Calculated properties

HSE06 gives indium on the gold site (In_Au) (14-fold site) in Cu4Au8Ba (C2/m) (substitution level 1/16) an energy of substitution of -0.19 eV.
r2SCAN+SOC gives sodium on the strontium site (Na_Sr) (8-fold site) in PdSr3P4 (Immm) (substitution level 1/12) an energy of substitution of 1.95 eV.
PBEsol gives lithium on the bismuth site (Li_Bi) in monoclinic TaBiBa2O6 (substitution level 1/4) an energy of substitution of -0.03 eV.
MACE-MPA-0 (machine-learned potential) predicts that selenium on the oxygen site (Se_O) (site 2 of 2) in red lead (Pb3O4) (substitution level 1/16) has an energy of substitution of 2.30 eV.
PBEsol gives Ni substituting for Ga in hexagonal InGaO3 (P63/mmc) (1 in 8) an energy of substitution of 3.78 eV.
HSE06 predicts that vanadium on the molybdenum site in Mo2Ta3 (I4/mmm) (substitution level 1/10) has an energy of substitution of 0.48 eV.
PBEsol predicts that rhodium on the germanium site (Rh_Ge) (site 1 of 3) in CaGe2O5 (P-1) (substitution level 1/8) (remark: doubtful: two programs disagree under PBEsol) has an energy of substitution of 3.35 eV.
PBEsol gives Sr substituting for Y (15-fold site) in Y5As3 (P63/mcm) (1 in 20) an energy of substitution of 0.79 eV.